DFT results

compound  symmetry  method  shear modulus (Hill average) [GPa]  Young's modulus (Hill average) [GPa]  highest zone-centre vibration of the computed cell [cm⁻¹]  Poisson's ratio (Hill average)  longitudinal speed of sound in a polycrystal [km/s]  transverse speed of sound in a polycrystal [km/s]
La2Co2NiPtAs4  C222  MACE-MPA-0 (machine-learned potential)  31.43  84.97  224.4  0.352  3.951  1.890